Within ωB97M-V//ωB97X-D3(BJ), the gas-phase dissociative ionization e⁻ + Sn(NMe2)2 → Sn(NMe2) + NMe2⁺ + 2 e⁻ (remark: not checked against measurements; a ground state's spin is unsure; the ion is taken intact, though it has a lower isomer) is found to have a minimum energy thermochemically required for the reaction at 0 K of 11.34 eV.
Within r2SCAN-D4//ωB97X-D3(BJ), the gas-phase dissociative ionization e⁻ + GaMe3(NH3) → GaMe3 + NH3⁺ + 2 e⁻ (remark: not checked against measurements) is found to have a minimum energy thermochemically required for the reaction at 0 K of 10.63 eV.
dissociative electron ionisation of an isolated ZrCl3(NH2) molecule into ZrCl3⁺, neutral NH2 and 2 outgoing electrons was studied in PBE0-D3(BJ)//ωB97X-D3(BJ) (remark: not checked against measurements), where its minimum energy thermochemically required for the reaction at 0 K equals 11.97 eV.
Within PBE0-D3(BJ)//ωB97X-D3(BJ), the gas-phase dissociative ionization e⁻ + P(vinyl) → P⁺ + C2H3 + 2 e⁻ (remark: not checked against measurements) is found to have a minimum energy thermochemically required for the reaction at 0 K of 14.15 eV.
Within B2GP-PLYP-D3(BJ)//ωB97X-D3(BJ), the gas-phase ion-pair formation e⁻ + GeCl2(py) → GeCl2⁻ + pyridine⁺ + e⁻ (py: pyridine) (remark: not checked against measurements) is found to have a minimum energy thermochemically required for the reaction at 0 K of 8.77 eV.
the gas-phase dissociative ionization e⁻ + GeF3(NH2) → GeF3 + NH2⁺ + 2 e⁻ was studied in r2SCAN-D4//ωB97X-D3(BJ) (remark: not checked against measurements), where its minimum energy thermochemically required for the reaction at 0 K equals 14.68 eV.
Within PBE0-D3(BJ)//ωB97X-D3(BJ), the Cl⁻ + B(SiH3)Cl⁺ ion-pair channel of gas-phase B(SiH3)Cl2 under electron impact (remark: not checked against measurements) is found to have a minimum energy thermochemically required for the reaction at 0 K of 8.48 eV.
the gas-phase dissociative electron attachment e⁻ + TiCl2(NH2)2 → TiCl(NH2)2 + Cl⁻ was studied in r2SCAN-D4//ωB97X-D3(BJ) (remark: not checked against measurements), where its minimum energy thermochemically required for the reaction at 0 K equals 0.92 eV.
RuOCl3⁺ formation from gas-phase RuOCl4 (e⁻ + RuOCl4 → RuOCl3⁺ + Cl + 2e⁻) was studied in B2GP-PLYP-D3(BJ)//ωB97X-D3(BJ) (remark: not checked against measurements), where its minimum energy thermochemically required for the reaction at 0 K equals 11.44 eV.
Within PBE0-D3(BJ)//ωB97X-D3(BJ), the gas-phase dissociative ionization e⁻ + InCl(NMe2)2 → In(NMe2)2⁺ + Cl + 2 e⁻ (remark: not checked against measurements; a ground state's spin is unsure) is found to have a minimum energy thermochemically required for the reaction at 0 K of 10.34 eV.
Within CCSD(T)//ωB97X-D3(BJ), the gas-phase dissociative electron attachment e⁻ + IrBr(CO)3 → Ir(CO)3⁻ + Br (remark: not checked against measurements) is found to have a minimum energy thermochemically required for the reaction at 0 K of 0.93 eV.
Within ωB97M-V//ωB97X-D3(BJ), CF3CF2CO⁺ formation from gas-phase C2F5COF (e⁻ + C2F5COF → CF3CF2CO⁺ + F + 2e⁻) (parent molecule: pentafluoropropionyl fluoride) is found to have a minimum energy thermochemically required for the reaction at 0 K of 13.57 eV.
the electron-attachment-induced cleavage of vapor-phase SnCl2(NH2) into neutral SnCl(NH2) and the atomic chlorine anion was studied in B2GP-PLYP-D3(BJ)//ωB97X-D3(BJ) (remark: not checked against measurements), where its minimum energy thermochemically required for the reaction at 0 K equals -1.68 eV.
Within B2GP-PLYP-D3(BJ)//ωB97X-D3(BJ), dissociative electron capture by gaseous AlCl2(NCO) to form the AlCl2⁻ anion and neutral NCO (remark: not checked against measurements) is found to have a minimum energy thermochemically required for the reaction at 0 K of 3.02 eV.
Within B2GP-PLYP-D3(BJ)//ωB97X-D3(BJ), the H⁻ + Ru(O)H⁺ ion-pair channel of gas-phase Ru(O)H2 under electron impact (remark: not checked against measurements; a ground state's spin is unsure) is found to have a minimum energy thermochemically required for the reaction at 0 K of 11.22 eV.
the gas-phase ion-pair formation e⁻ + InH2(NMe2) → InH2⁺ + NMe2⁻ + e⁻ was studied in CCSD(T)//ωB97X-D3(BJ) (remark: not checked against measurements), where its minimum energy thermochemically required for the reaction at 0 K equals 8.98 eV.
the electron-attachment-induced cleavage of vapor-phase C2F5I into neutral CF3CFI and the atomic fluorine anion (parent molecule: pentafluoroiodoethane) was studied in B2GP-PLYP-D3(BJ)//ωB97X-D3(BJ) (remark: not checked against measurements), where its minimum energy thermochemically required for the reaction at 0 K equals 1.40 eV.
the gas-phase dissociative ionization e⁻ + RuH2(CO)4 → RuH(CO)4⁺ + H + 2 e⁻ was studied in ωB97M-V//ωB97X-D3(BJ) (remark: not checked against measurements), where its minimum energy thermochemically required for the reaction at 0 K equals 9.89 eV.
Within B2GP-PLYP-D3(BJ)//ωB97X-D3(BJ), the gas-phase dissociative ionization e⁻ + Ru(allyl)I → RuI⁺ + allyl + 2 e⁻ (remark: not checked against measurements) is found to have a minimum energy thermochemically required for the reaction at 0 K of 11.06 eV.
Within B2GP-PLYP-D3(BJ)//ωB97X-D3(BJ), the gas-phase dissociative electron attachment e⁻ + Si(NH2)(NMe2) → Si(NH2)⁻ + NMe2 (remark: not checked against measurements; a ground state's spin is unsure) is found to have a minimum energy thermochemically required for the reaction at 0 K of 3.79 eV.
dissociative electron capture by gaseous SiH3(OCH2CF3) to form the SiH3⁻ anion and neutral OCH2CF3 was studied in B2GP-PLYP-D3(BJ)//ωB97X-D3(BJ) (remark: not checked against measurements), where its minimum energy thermochemically required for the reaction at 0 K equals 3.52 eV.
the H⁻ + GeF3⁺ ion-pair channel of gas-phase GeHF3 under electron impact was studied in PBE0-D3(BJ)//ωB97X-D3(BJ) (remark: not checked against measurements), where its minimum energy thermochemically required for the reaction at 0 K equals 13.04 eV.
the gas-phase ion-pair formation e⁻ + CuF(vtms) → CuF⁻ + SiMe3(vinyl)⁺ + e⁻ (vtms: vinyltrimethylsilane) was studied in PBE0-D3(BJ)//ωB97X-D3(BJ) (remark: not checked against measurements), where its minimum energy thermochemically required for the reaction at 0 K equals 9.63 eV.
the electron-attachment-induced cleavage of vapor-phase SeO(OH)2 into neutral Se(OH)2 and the atomic oxygen anion was studied in r2SCAN-D4//ωB97X-D3(BJ) (remark: not checked against measurements), where its minimum energy thermochemically required for the reaction at 0 K equals 2.80 eV.